DFT results

Q: What does CCSD(T)//ωB97X-D3(BJ) give for the gas-phase DEA reaction e⁻ + GaS → Ga + S⁻ (remark: not checked against measurements)?
A: The 0 K thermochemical limit for the reaction is 1.49 eV.

Task: estimate the scalar-relativistic CCSD(T) result for a single gas-phase pair of neutral N and Zn atoms (lowest electronic state found, relative to the separated-atom limit) (remark: not checked against measurements).
Answer: energy relative to the separated atoms at R = 1.8 Å 0.269 eV and energy relative to the separated atoms at R = 2 Å 0.024 eV

Q: What does HSE06 + Boltzmann transport with a constant mean free path give for D019 WIr3 (space group P63/mmc) (r2SCAN lattice parameters and atomic positions) (remark: the same calculation in r2SCAN missed its lab check)?
A: The apparent carrier conc. n_Hall at 295 K (from magnitude of avg. RH) is 21.0 ×10²² cm⁻³ and the Hall mobility at 295 K divided by the mean free path in nm is 0.273 cm²/Vs.

Task: estimate the r²SCAN+rVV10 result for the (100) face of cubic TaN carrying 1.3 adsorbed chlorine atoms per nm², with no adsorbates beforehand (lateral cell area of 0.77 nm²) (remark: from a provisional projection; the starting surface has a lower form).
Answer: pre-modification mean ICOHP of the back bonds to N that survive, at surface Ta that becomes bonded to 1 added Cl -4.08 eV and mean ICOHP of remaining tantalum–nitrogen back bonds after the modification at surface Ta attached to 1 added Cl -3.69 eV

Task: estimate the a collision-limit estimate on r²SCAN-D4//PBE0-D3(BJ) result for the gas-phase reaction VOF3 → VOF2 + F (remark: not checked against measurements).
Answer: upper limit of log10 k∞ (k∞ in s⁻¹) at 200 °C -39.4, upper limit of log10 k∞ (k∞ in s⁻¹) at 300 °C -29.5 and upper limit of log10 k∞ (k∞ in s⁻¹) at 400 °C -22.5

Task: estimate the scalar-relativistic r²SCAN result for a single gas-phase pair of neutral H and Re atoms (for the lowest-energy unrestricted determinant found).
Answer: S² expectation value at an internuclear distance of 1.3 Å 6.03 and S² expectation value at an internuclear distance of 1.4 Å 6.04

Q: What does HSE06 give for a substitutional niobium dopant in elemental silicon-I (global-minimum configuration found for each charge state)?
A: The ΔE_form at ε_vol = -1.5% (hydrostatic), q = -1, EF at VBM is 91 meV, the ΔE_form at ε_vol = +1.5% (hydrostatic), q = -1, EF at VBM is -91 meV, the E_f(ε) − E_f(0) for charge state q = -1 with EF at the VBM, biaxial strain ε = -2% in the (001) plane, most favorable orientation is 28 meV, the E_f(ε) − E_f(0) for charge state q = -1 with EF at the VBM, biaxial strain ε = +2% in the (001) plane, most favorable orientation is -341 meV, the E_form(ε = -1%) − E_form(ε = 0), uniaxial σ ∥ [110], q = -1, EF = EV, lowest-energy orientation is -42 meV and the E_form(ε = +1%) − E_form(ε = 0), uniaxial σ ∥ [110], q = -1, EF = EV, lowest-energy orientation is -79 meV.

Task: estimate the r²SCAN-D4//ωB97X-D3(BJ) result for the gas-phase dissociative ionization e⁻ + Mg(OH)(OiPr) → Mg(OiPr)⁺ (rearranged) + OH + 2 e⁻ (remark: not checked against measurements).
Answer: 0 K thermochemical limit for the reaction 11.56 eV